Simulation summary

## Al2S5Zn2 (P2_1)
QSGW results
theoretical band gap: 5.44 eV